Compound; Space group; Case; Method; Substitution energy [eV]
W; Pm-3n; Ta substituting for W (12-fold site), 1 in 32; vdW-DF3-opt2; 0.10